According to HSE06 hybrid DFT, CsSb(OH)$_4$ in C2 has a calculated minimum direct energy gap of 4.66 eV, a calculated SOC-corrected band gap of 4.23 eV, a theoretical density of 3.78 g/cm3 and an E$_{compound}$ − E$_{competing}$ phases of 21 meV atom⁻¹.

At the HSE06 hybrid DFT level, rock salt manganese sulfide shows a calculated minimum direct energy gap of 3.42 eV.

Measurements on CuGe2P3 (phase not stated) find a band gap of 0.9 eV (298 K). At the HSE06+D3 level, CuGe$_2$P$_3$ in Cc shows a calculated energy band gap of 0.72 eV.

According to r2SCAN+rVV10 with independent particles and r2SCAN+rVV10's gap, SbTeCl in P3m1 has an independent-particle electronic dielectric constant of 11.04 and a polarization-dependent absorption edge shift of 0.30 eV.

According to r2SCAN meta-GGA, Ba$_2$GaGe$_3$ in P$\bar{6}$m2 has a formation energy from the elements of -0.59 eV per atom.

Experimentally, AgOCN (P21/m) has a density of 4.09 g/cm³ (cyanate). According to rev-vdW-DF2, silver cyanate in P2$_1$/m has a theoretical density of 4.07 g/cm3 and an E$_{compound}$ − E$_{competing}$ phases of 258 meV atom⁻¹.

According to r2SCAN meta-GGA, RbTl2GaF6 in Fm-3m has a magnetic moment of 0.00 Bohr magnetons per atom.

According to r2SCAN+rVV10, Li2PtH6 in Fm-3m has a magnetic moment of 0.00 Bohr magnetons per atom.

At the r2SCAN+rVV10 level, rhombohedral IrY2Li3I4 in R-3m shows a theoretical density of 5.55 g/cm3, an E$_{compound}$ − E$_{competing}$ phases of 21 meV atom⁻¹, an atomization energy per atom of 3.94 eV per atom and an electronic DOS g(E$_F$) of 0.07 per eV per atom.

At the r2SCAN, from the optical spectrum level, KCu$_2$S$_2$ in Pnnm shows an ω$_p$,intra of 3.05 eV.

At the r2SCAN meta-GGA level, Tl$_2$Cu$_2$Se$_3$ in I4/mmm shows a theoretical density of 7.79 g/cm3, an E$_{compound}$ − E$_{competing}$ phases of 47 meV atom⁻¹, an atomization energy per atom of 3.08 eV per atom and an electronic DOS g(E$_F$) of 0.65 per eV per atom.

According to linear response in PBEsol, C14 Laves phase Na2Ba in P63/mmc has an electron-phonon coupling parameter λ$_{el}$-ph of 0.15.